Calculated properties

Compound & Space group & Case & Theory & Result \\
\hline
MnNi$_{3}$O$_{4}$ & P2/m, No. 10 & (001)-plane biaxial strain: +2%, cell clamped out of plane & PBEsol & mean NN distance 2.081 Å; d$_{min}$(O–first shell) 2.081 Å; maximum first-shell bond length around oxygen 2.153 Å \\
TaW$_{2}$ & Fmmm, No. 69 & (001)-plane biaxial strain: +1.5%, cell clamped out of plane & SevenNet-0 (machine-learned potential) & energy relative to the unstrained structure 12.84 meV atom⁻¹; average in-plane normal stress (+ tensile, − compressive) 7.856 GPa \\
CaPbF$_{4}$ & R$\bar{3}$m, No. 166 & - & PBE & directionally averaged hole effective mass (harmonic mean) 4.649 m_0 \\
NaAgB2Se4 & I422 & - & PBEsol & average volume per atom 18.1 Å3/atom \\
Na6PBi & P-6m2 & +1.5% biaxial strain in the (0001) plane & r2SCAN & average volume per atom 27.5 Å3/atom \\
B$_{2}$AlN$_{3}$ & P3m1, No. 156 & - & PBEsol & ΔH$_{f}$ -1.09 eV atom⁻¹ \\
Pt$_{6}$GeSi$_{2}$ & P$\bar{6}$2m, No. 189 & under uniaxial strain of -3% in the [11$\bar{2}$0] direction & BLYP & density of electronic states g(E) within roughly 0.2 eV on either side of the Fermi level 0.217 states/eV per atom \\
InGaSe2 & R3m & - & PBE+D3 & C33 35.70 GPa; C44 8.93 GPa; Hill-averaged Poisson ratio 0.267 \\